DFT results

LaMg3Si2 (space group C2/m) by r2SCAN → states at the Fermi level 0.26 per eV per atom
Pd4Pt5Cu2 (space group C2/m) by r2SCAN → states at the Fermi level 1.18 per eV per atom
Ca4CuGa3 (space group Pmm2) by r2SCAN → states at the Fermi level 0.56 per eV per atom
La3PTe2 (space group Immm) by r²SCAN+rVV10 → states at the Fermi level 0.48 per eV per atom
Ba3Bi4O12 (space group Im-3m) by r2SCAN → states at the Fermi level 0.081 per eV per atom
Y4MgAuZn2 (space group R-3m) by r2SCAN → states at the Fermi level 0.67 per eV per atom
Ba3Ag2In (space group Cmmm) by r2SCAN → states at the Fermi level 0.63 per eV per atom
TaNbAu (space group P21/m) by r2SCAN → states at the Fermi level 0.67 per eV per atom
TaCo4B2 (space group Cmmm) by r2SCAN → states at the Fermi level 0.51 per eV per atom
Rb3Na2CuF9 (space group P-3m1) by r2SCAN → states at the Fermi level 0.73 per eV per atom
Mg4Pd2CuAu (space group R-3m) by r2SCAN → states at the Fermi level 0.34 per eV per atom
Mg6Pd5Sb (space group Immm) by r2SCAN → states at the Fermi level 0.29 per eV per atom
Y3Pt7Cu2 (space group R-3m) by r2SCAN → states at the Fermi level 0.61 per eV per atom
CoSi4 (space group P3_121) by r2SCAN → states at the Fermi level 0.29 per eV per atom
NbRu2P12 (space group C2/c) by r2SCAN → states at the Fermi level 0.22 per eV per atom
ScZr2NiCu2In3 (space group Amm2) by r2SCAN → states at the Fermi level 0.47 per eV per atom